1. gaseous ScCl2(NiPr2)⁺, doublet, cation of: dichloro(diisopropylamido)scandium: ωB97X-D3(BJ) Sc-Cl distance (center to ligand) 2.244 Å, Sc-N distance 2.138 Å, Cl-Sc-Cl angle 131 degrees, Cl-Sc-N angle 115 degrees
2. the transition state of the gas-phase abstraction ScCp2Cl + SiCl3 → ScCp2 + SiCl4, doublet path: ωB97X-D3(BJ) Sc-Cl distance (breaking bond) 3.06 Å, Sc-Cl Mayer bond order (breaking bond) 0.24, Si-Cl distance (forming bond) 2.16 Å, Si-Cl Mayer bond order (forming bond) 0.93
3. product-complex minimum on the gas-phase potential energy surface for the protolysis ScHCl2 + H2 → ScH2Cl + HCl, singlet state: ωB97X-D3(BJ) Sc-Cl distance (bond that the reaction breaks) 2.66 Å, Sc-Cl Mayer bond order (bond that the reaction breaks) 0.34, H-H distance (bond that the reaction breaks) 3.89 Å, H-H Mayer bond order (bond that the reaction breaks) 0.00, Sc-H distance (bond that the reaction forms) 1.80 Å, Sc-H Mayer bond order (bond that the reaction forms) 0.96
4. precursor complex in the gas-phase ligand metathesis of ScCl3 with SiF4 giving ScCl2F and SiClF3, singlet state: ωB97X-D3(BJ) Sc-Cl distance (bond that the reaction breaks) 2.29 Å, Sc-Cl Mayer bond order (bond that the reaction breaks) 1.01, Si-F distance (bond that the reaction breaks) 1.62 Å, Si-F Mayer bond order (bond that the reaction breaks) 0.94, Sc-F distance (bond that the reaction forms) 2.21 Å, Sc-F Mayer bond order (bond that the reaction forms) 0.17
5. TS for the abstraction ScCl3 + GeH3 → ScCl2 + GeH3Cl in the gas phase, doublet PES: ωB97X-D3(BJ) Sc-Cl distance (breaking bond) 2.50 Å, Sc-Cl Mayer bond order (breaking bond) 0.48, Ge-Cl distance (forming bond) 2.29 Å, Ge-Cl Mayer bond order (forming bond) 0.67
6. the gas-phase ligand exchange Sc(Me-amd)Cp2 + SiH2Cl2 → ScCp2Cl + SiH2ClN(C(CH3)(NCH3))(CH3), Me-amd: N,N'-dimethylacetamidinate: ωB97X-D3(BJ) Sc-Cl distance (new bond in the first product) 2.37 Å, Sc-Cl Mayer bond order (new bond in the first product) 1.00, Hirshfeld charge on the Sc in the first product 0.44 e, Si-N distance (new bond in the second product) 1.79 Å, Si-N Mayer bond order (new bond in the second product) 1.37, Hirshfeld charge on the Si in the second product 0.33 e